DFT results

Fe2OsAl (P4/nmm)
functional: r²SCAN
maximum local magnetic moment: 2.75 Bohr magnetons
μ_0M_s: 1.17 T
magnitude of the spin polarization at the Fermi level: 4 %
energy by which FM order is favored over the best competing order: 8 meV per magnetic atom

NiBSb2 (Cmmm)
functional: r2SCAN+rVV10
ΔH<sub>f</sub>: 0.07 eV atom⁻¹

K3NaAg4(NO3)4F4 (Pm)
functional: derived from DFT (r2SCAN)
band gap of the r2SCAN starting point for G0W0: 2.04 eV

KAl2Sb2O6F (R32)
functional: r²SCAN
cell volume per atom: 17.7 Å³ per atom

Cu<sub>3</sub>MgSi<sub>4</sub>O<sub>12</sub> (P-1, No. 2)
functional: r2SCAN+U
cell volume per atom: 10.8 Å³ per atom

MnTh<sub>2</sub>N<sub>3</sub> (Immm, No. 71)
functional: r²SCAN
maximum local magnetic moment: 2.39 Bohr magnetons
μ_0M_s: 0.00 T
magnitude of the spin polarization at the Fermi level: 0.00 %
energy by which FM order is favored over the best competing order: -74.6 meV per magnetic atom

Zr3TiOs3Si2 (P-62m)
functional: r²SCAN
mass density: 10.54 g/cm3
cohesive energy per atom: 6.93 eV atom⁻¹
D(E<sub>F</sub>): 0.711 per eV per atom

AgMg2Ga2NOF12 (Cm), (110) surface
functional: r²SCAN
E<sub>surf</sub>: 0.56 J/m^2

Mn<sub>3</sub>Pt (P-4m2, No. 115)
functional: r²SCAN
magnetisation with non-collinear order allowed: 0.00 T
energy gain of the most stable spin configuration, collinear or otherwise, over ferromagnetic alignment: 267 meV per magnetic atom

Ba<sub>3</sub>Ru<sub>2</sub>P<sub>4</sub> (P2<sub>1</sub>, No. 4)
functional: r²SCAN
mass density: 5.19 g/cm3
decomposition energy (negative if stable): 19 meV per atom
cohesive energy per atom: 4.71 eV atom⁻¹
D(E<sub>F</sub>): 0.19 per eV per atom

SrSnSb<sub>2</sub> (P2<sub>1</sub>2<sub>1</sub>2<sub>1</sub>, No. 19)
functional: r2SCAN+rVV10
bulk elastic modulus: 31 GPa

ZnTaN<sub>2</sub> (P3m1, No. 156)
functional: r²SCAN
mass density: 8.76 g/cm3
decomposition energy (negative if stable): 109 meV per atom
cohesive energy per atom: 5.54 eV atom⁻¹
D(E<sub>F</sub>): 0.13 per eV per atom

MnO (P42/mnm)
functional: HSE
ΔH<sub>f</sub>: -1.90 eV atom⁻¹
experiment: MnO (cubic, Fm-3m): formation enthalpy -385 kJ/mol (298 K)

NbW<sub>3</sub>O<sub>8</sub> (Imm2, No. 44)
functional: r2SCAN+U
cell volume per atom: 11.8 Å³ per atom

Cr<sub>2</sub>IrO<sub>6</sub> (P4<sub>2</sub>/mnm, No. 136), double counting: following, bands: pbesol, kelvin: 600
functional: PBEsol+DMFT at 600 K
magnetic-ion share of the DMFT DOS at the gap edge where that share is smaller (0 if gapless or if a wide band sets the gap): 0.00 %

TeSe<sub>2</sub> (P-3m1, No. 164)
functional: r2SCAN+D4
mass density: 5.71 g/cm3
decomposition energy (negative if stable): 18 meV per atom

Cr<sub>2</sub>Te<sub>2</sub>O<sub>9</sub> (C2/c, No. 15)
functional: r2SCAN+rVV10
ΔH<sub>f</sub>: -1.56 eV atom⁻¹

MoTcBr7 (P-1)
functional: r2SCAN+rVV10
cell volume per atom: 28.7 Å³ per atom

CaV<sub>2</sub>O<sub>6</sub> (C2/m, No. 12)
functional: HSE
computed energy gap: 4.44 eV

MgPtP2 (P2/m)
functional: the learned potential PET-MAD, at its own relaxed structure and not DFT's
mean atomic volume of the MLFF-optimized structure: 17.92 Å³ per atom
formation energy ΔE<sub>f</sub> with structures relaxed and evaluated by a machine-learned interatomic potential: -0.589 eV atom⁻¹
MLIP energy above competing phases (MLIP-relaxed structures): 230 meV per atom

Mn<sub>3</sub>PdC (Pm-3m, No. 221)
functional: r²SCAN
ΔH<sub>f</sub>: -0.22 eV atom⁻¹

Cs2NaBiBr6 (Fm-3m), (110) surface
functional: r²SCAN
VBM depth below vacuum: 6.50 eV

CrTeI (Pmmn, No. 59)
functional: r2SCAN+rVV10
cell volume per atom: 30.1 Å³ per atom

BeSiN<sub>2</sub>(11-20) slab (P3m1, No. 156)
functional: r²SCAN
E<sub>surf</sub>: 1.73 J/m^2